First-principles data

formula & symmetry & case & theory & remark & formation energy with the Fermi level at midgap [eV] \\
\hline
BaLa2PtO5 & P4/mbm & F on O's site, site 2b at 0 0 0.5, in the growth that favours it most & r2SCAN with HSE06 band edges & - & 0.97 \\
monoclinic Ca5Si2N6 & No. 12 & interstitial N (N_{i}), growth conditions giving the lowest defect formation energy & r2SCAN with HSE06 band edges & further charges may be stable & 2.49 \\
cubic cadmium aluminum molybdenum oxide Cd4Al6MoO16 & No. 217 & In substituting for Cd (InCd), growth conditions giving the lowest defect formation energy & r2SCAN with HSE06 band edges & - & -0.08 \\
rock-salt CaSe & Fm-3m & interstitial Ca, in the growth that favours it most & r2SCAN+rVV10 with HSE06 band edges & further charges may be stable & 2.17 \\